Simulation summary

Compound	Symmetry	Functional	Formation energy per atom [eV per atom]
Al<sub>2</sub>Se<sub>3</sub>TeTl<sub>2</sub>	P3m1	r2SCAN	-0.68
Sr3CaLi2	P4/mmm	r2SCAN	0.01